DFT results

- MgZnO₂(Pmc21):Ce_Zn 12.5%, 2.6×10²¹ cm⁻³, chemically ordered alloy, periodic neutral impurities, r2SCAN lattice of the undoped host, spin-orbit coupling neglected: r²SCAN (remark: not checked against measurements; dopant states pin the Fermi level, so the carrier count is an estimate) share of the conduction band edge on Ce 6.9 %, spin splitting of the conduction band edge (minority minus majority) 0.063 eV